DFT results

[rev-vdW-DF2] MoO(NH2)* dissociation to MoO(NH)* and H* on the Mo/N termination of β-Mo2N(001) (remark: this method missed its lab check; the program warned about an electronic state): activation barrier from the adsorbed reactant = 1.14 eV
[HSE06 on r²SCAN geometries] amorphous In-Zn-O with In:Zn = 5:1, In atom (bonded to 5 O; 3.44 Å from the defect) at an O vacancy holding one H (charge +1; as H on metal; the missing O was bonded to 3 In; nearest metals In at 2.1 Å, In at 2.3 Å, In at 2.5 Å, In at 3.1 Å and In at 3.2 Å) (remark: such values missed their lab check, which had only other elements; a learned potential made the glass): quadrupole coupling C_Q of ¹¹⁵In = -254 MHz
[r²SCAN] Ni_Si substitutional defect at the (011) twin boundary in C54-type TiSi2, solute on the silicon site, offset 2.0 Å from the boundary plane, 1.13 nm² of GB area per solute, lattice constants a < b < c (remark: not checked against measurements): segregation energy from a substitutional site in bulk TiSi2 (negative if bound) = -0.41 eV
[r²SCAN+rVV10] β-Si3N4(0001) with 6.0 Cl and 6.0 NH per nm² and adsorbed H2O, coverage 0.67 per nm², reacted: split into OH (on Si) and HCl (with Cl from the surface, unbound), 1 O-H bond opened (remark: not checked against measurements; other products may be lower): reactive adsorption energy from the gas (negative if exothermic) = -0.53 eV
[rev-vdW-DF2//r²SCAN+rVV10] (110) facet of MgF2, reaction Mg(DME)* + 2 F* → Mg vacancy + MgF2(DME)(g) (DME = 1,2-dimethoxyethane) at a top Mg atom (originally bonded to 5 F), surface unit cell of 1.58 nm² (remark: not checked against measurements): desorption energy of the etch product = 5.65 eV
[r²SCAN-D4//PBE0-D3(BJ)] gaseous PtBr4 (remark: a ground state's spin is unsure): energy of the broken-symmetry singlet relative to the triplet = 6.2 kJ/mol
[r²SCAN+rVV10] Si2H6(ads) on clean Cu(111), adsorbed without dissociation, 1.14/nm² (remark: partly dissociated, with a bond stretched by over 18%; at best metastable, as a reacted form is lower in r2SCAN+rVV10): shortest bond from adsorbate Si to surface Cu = 2.30 Å, shortest bond from adsorbate H to surface Cu = 1.68 Å, largest change in Si-Si bond length on adsorption = 0.466 Å, largest change in Si-H bond length on adsorption = 0.139 Å
[HSE06 ΔSCF on r²SCAN+rVV10 geometries] clean Si(100)-p(2×2) with buckled dimers, surface Si atom (bonded to 3 Si, and to C of the adsorbate; 0.3 Å below the adsorbate-free surface's top heavy atom; one of 2 alike) beside intact adsorbed C2H4, coverage = 0.85/nm2: core-level Si 2p3/2 binding energy (from the vacuum level of the adsorbate-free surface, calibrated to one measured line) = 104.06 eV, core-level Si 2p3/2 binding-energy shift (relative to the substrate's own line) = -0.23 eV
[r²SCAN+rVV10//rev-vdW-DF2] reaction Rh(CH2CHCHCH2)(Cp)* → Rh(CH2CHCCH2)(Cp)* + H* on Rh(211) (remark: this method puts whole depositions too far uphill; the slab's lower magnetic state isn't used): reaction energy (each species adsorbed separately) = -0.84 eV
[ωB97M-V//ωB97X-D3(BJ)] gas-phase dissociative electron attachment e⁻ + TaMe4 → TaMe3 + CH3⁻ (remark: not checked against measurements; a structure keeps a stray imaginary mode; a ground state's spin is unsure; spin-contaminated): thermochemical threshold energy at 0 K = 3.01 eV
[r²SCAN with HSE06 band edges] β-gallium(III) oxide (No. 12), Ag_i (remark: a lower state may be missing; such peaks were too low in GaN): emission peak if radiative (electron capture at charge +2) = 2.16 eV
[DD-PBE0] an O vacancy in amorphous InGaZnO4 (remark: a learned potential made the glass; not checked against measurements): standard deviation over sites of the lowest single-hop barrier (charge +2, the vacancy moves) = 0.28 eV
[HSE06] Si DB with three C nearest neighbours near the interface of SiO2/4H-SiC, polar faces, 0.8 Å into the 4H-SiC from interface 1, the Si face, (0001), of 4H-SiC against SiO2, total charge +1, reaction: Si-H + H in a bond of the channel → bare Si + H2 (remark: one path at one site in one model; the H2 is bound to the site; an end point may not be fully relaxed; this method missed its lab check): forward barrier = 0.52 eV, reverse barrier = 0.92 eV, reaction energy (final less initial state) = -0.40 eV
[r²SCAN-D4//ωB97X-D3(BJ)] product complex of the gas-phase reaction Hf(CH3O)3Cp + HOSiH2OSiH2OH → Hf(OSiH2OSiH2OH)(CH3O)3 + CpH, singlet; path: direct proton transfer from the second OH; second reactant: a molecular model of a pair of neighbouring silanols; surface modeled: silica (remark: not checked against measurements): enthalpy at 298 K relative to the separated reactants = -84.3 kJ/mol
[r²SCAN + a Boltzmann size-effect model] Mg2Ni3P (No. 166), J ∥ [11-20] on (0001), single crystal, Fuchs-Sondheimer-type diffuse surfaces with p = 0 (remark: not checked against measurements; its bulk resistivity comes from a calculation that missed its lab check): square-wire resistivity at 295 K (5 nm wide) = 62.4 μΩ cm, square-wire resistivity at 295 K (10 nm wide) = 43.5 μΩ cm, square-wire resistivity at 295 K (20 nm wide) = 34.0 μΩ cm
[r²SCAN+rVV10 on r²SCAN geometries] ruthenium (Ru) (No. 194), cleavage along a (0001) plane decorated with H interstitials, 31.58 H atoms/nm² (2 per primitive in-plane cell), charge-neutral supercell, cleaved between atomic layers 2.13 Å apart (remark: not checked against measurements): relaxed work of separation (both faces together) = 1.538 J/m²
[RPBE] Si at the Σ5 (310)[001] symmetric tilt grain boundary in fcc Al, one solute atom per 1.01 nm² (remark: only its sign in r2SCAN was checked against measurements): Rice-Wang change in the work of separation per solute atom (negative if embrittling) (solute at its most stable site on either fracture surface) = -0.24 eV
[rev-vdW-DF2//r²SCAN+rVV10] Ni(111) slab, initially bare, with H surface coverage of 9.6 atoms per square nanometre, surface unit cell of 0.62 nm² (remark: its electronic state is in doubt; r2SCAN+rVV10 missed its lab check on level shifts): work function = 5.40 eV, change in work function from the unmodified surface = 0.05 eV
[RPBE//r²SCAN+rVV10] Si0.5Ge0.5(100)-(2×1), with one H on each dimer atom, etch step (*Ge)2(*SiH)GeH + F2(g) → (*Ge)(*SiH)GeHF + *GeF (F2 breaking the Ge-Ge back bond), 1.22 nm² cell (remark: not checked against measurements; one random arrangement of the alloy): reaction energy (from the separated reactants to the product) = -4.86 eV
[DD-RSH-CAM] 4H-SiC (P63mc), Al on C's site, on the 2b site with 4 Si neighbours at a mean 1.88 Å (remark: a lower state may be missing; a charge may not be stable; this method missed its lab check): transition level above valence band (+3/+2) = 0.74 eV, transition level below conduction band (+3/+2) = 2.59 eV, transition level above valence band (+2/+1) = 0.89 eV, transition level below conduction band (+2/+1) = 2.45 eV
[r²SCAN] amorphous phase of In-Ga-Zn-O with 2:3:1 cation stoichiometry, O atom (bonded to 2 In, 1 Ga and 1 Zn; 3.63 Å from the defect) at interstitial H (charge -1; as a hydroxyl; nearest metals Ga at 2.5 Å, Ga at 2.6 Å, Ga at 2.6 Å, In at 2.9 Å and In at 2.9 Å) (remark: such values missed their lab check; a learned potential made the glass; it may ionize in a larger cell; metals trap two of the electrons, and in HSE06 such forms are almost never as stable as charge +1): quadrupole coupling C_Q of ¹⁷O = -3.86 MHz, field-gradient asymmetry η = 0.87
[transition-state theory on ωB97M-V//r²SCAN+rVV10] amorphous SiO2 with 4.1 OH/nm², reaction O-H* + Ru(tmm)(CO)3 → O-Ru(CO)3(tmm·H)* (Ru(tmm)(CO)3 = tricarbonyl(trimethylenemethane)ruthenium) at a full inhibitor layer of butyltrihydroxysilane (bound by Si(nBu)(OH)3 + H* → SiC4H11O2* + H2O; 2.8 per nm²), 1.45 nm² periodic slab, gas held at 10 Pa (remark: not checked against measurements; from a constrained structure, not a true saddle; one patch of a glass that a learned potential made; the slab has a lower form; the true top may be higher; with estimated vibrations): Arrhenius activation energy of the reaction from the adsorbed state (250 °C) = 0.54 eV, log10 of the rate constant of the reaction from the adsorbed state in s⁻¹ (250 °C) = 6.7, log10 of the reverse rate constant in s⁻¹ (250 °C) = 10.4, log10 of the forward rate per site in s⁻¹, ignoring the reverse reaction (250 °C) = -0.4
[r²SCAN+rVV10] glassy Hf2Si2O5N2, reaction Hf-N + HF → Hf-F + H-N of one molecule with one Hf-N bond, at one 2.12 Å bond picked for a low product, with the attacked Hf bonded to 3 N and 3 O, and the leaving N to 2 Si and 1 Hf at angles of 121° and 123° to the bond (remark: a learned potential made the glass; the molecule splits at another bond first; the attacked bond doesn't fully break): computed gap of the cell at Γ (in the product) = 3.17 eV
[scalar-relativistic PBE0] isolated P⁰–Mn⁰ atom pair, energy: CM frame, scattering: classical, potential: repulsive part, state: lowest found (remark: not checked against measurements): momentum-transfer cross section (at 100 eV) = 2.99 Å², momentum-transfer cross section (at 300 eV) = 1.80 Å², momentum-transfer cross section (at 1000 eV) = 0.869 Å², momentum-transfer cross section (at 3000 eV) = 0.395 Å²
[r²SCAN+rVV10] amorphous HfSiO4, one H2O molecule, at one cell's lowest site, centred 2.44 Å from the nearest atom of the undisturbed glass, closest contact H to O 1.57 Å, at rest (remark: a learned potential made the glass; bonds of the glass change; for the intact gas, which may also react with the glass): Bader charge of the molecule = -0.03 e, longest bond length in the molecule = 1.034 Å, largest displacement of an atom of the glass = 0.98 Å, strain energy of the glass = 2.16 eV
[HSE06 ΔSCF on r²SCAN geometries] monoclinic hafnia (No. 14), S_O, charge +2, on the O site with 3 Hf at 2.04 to 2.14 Å, atom: S with 1 O at 1.72 Å and 5 Hf at 2.49 to 3.33 Å, part of the defect (remark: such values missed their lab check, which had only other elements): core-level S 2p binding-energy shift (relative to S on O's site at charge 0) = 3.28 eV
[r²SCAN+rVV10] a-SiN:H ([H] = 20 at.%, cell composition Si44N62H26), reaction Si-N + HF → Si-F + H-N of one molecule with one Si-N bond, at a typical 1.76 Å bond making Si–N–Si angles of 120° and 122°, target Si bonded to 4 N, leaving N to 3 Si (remark: barely checked against measurements; the glass is a bond-switching model; probably about 0.2 eV too low, to judge by coupled cluster on molecules; the highest of 2 saddles; the attacked bond doesn't fully break; a higher saddle may lie on the way): transition-state energy (relative to the free gas and the empty glass) = 0.56 eV, activation barrier (from the molecule's lowest state beside the bond) = 0.97 eV
[GGA-PBEsol] monoclinic (P21/c) Hf0.5Zr0.5O2 with Ti on 37.5% of the cation sites, stress-free, one quasi-random Ti12Hf10Zr10O64 cell: mean static permittivity (at fixed strain) = 24.9, lowest principal static permittivity (at fixed strain) = 18.6, middle principal static permittivity (at fixed strain) = 25.2, highest principal static permittivity (at fixed strain) = 30.8
[r²SCAN] tungsten substituted for silicon at the (112)[1-10] symmetrical tilt grain boundary in C11b-structured MoSi2, A = 0.82 nm² per solute (remark: not checked against measurements; the solute relaxes over 1 Å off that site): segregation energy from a substitutional site in bulk MoSi2 (negative if bound) (most stable site) = -2.52 eV
[ωB97M-V//ωB97X-D3(BJ)] gaseous SF, name: sulfur monofluoride (remark: not checked against measurements): vertical ionization energy = 10.29 eV, vertical electron affinity = 2.05 eV, anion vertical detachment energy = 2.41 eV
[transition-state theory on rev-vdW-DF2//r²SCAN+rVV10] bare (110) face of molybdenum, reaction hexyne → C6H9* + H* (by C-H scission; hexyne = 3-hexyne), 1.12 nm² periodic slab, gas held at 10 Pa (remark: this method missed its lab check on sticking probabilities): Arrhenius activation energy of the reaction from the adsorbed state (250 °C) = 0.37 eV, log10 of the rate constant of the reaction from the adsorbed state in s⁻¹ (250 °C) = 9.6, log10 of the reverse rate constant in s⁻¹ (250 °C) = 8.0, log10 of the reaction probability per collision (250 °C) = 0.0
[PBE0-D3(BJ)//ωB97X-D3(BJ)] gaseous Al(OSiH3), name: (siloxo)aluminium (remark: not checked against measurements): vertical ionization energy = 9.02 eV, adiabatic ionization energy = 8.82 eV